DFT results

hexagonal Al3CoIrNiZr3 (space group P-6) by r2SCAN meta-GGA -> magnetic moment at the Zr site -0.05 μB, magnetic moment at the Co site 0.98 μB
orthorhombic BaBeN4Th2 (space group Cmcm) by HSE06 hybrid DFT -> computed min. direct gap 2.22 eV, computed Eg^SOC 1.51 eV, computed lowest direct energy gap with spin–orbit effects 1.95 eV
orthorhombic AuK2S4Ta (space group Fddd) by r2SCAN+rVV10 -> convex hull distance ΔE_hull 36 meV atom⁻¹, cohesive energy 4.42 eV/atom, ρ_calc 4.56 g/cm3, formation energy with SOC -1.125 eV/atom
orthorhombic Ru (space group Fmm2) by r2SCAN meta-GGA -> Ru 4d partial density of states at the Fermi level per eV per Ru atom 0.68